gaseous N2H4, name: hydrazine
functional: ωB97X-D3(BJ)
net Hirshfeld charge on each NH₂ fragment: 0.00 e

gaseous 1,4-C6H4(NH2)2, name: 1,4-diaminobenzene
functional: ωB97X-D3(BJ)
net Hirshfeld charge on each NH₂ fragment: 0.02 e
Hirshfeld charge on each C atom that bears no H: 0.02 e
net Hirshfeld charge on each CH fragment: -0.02 e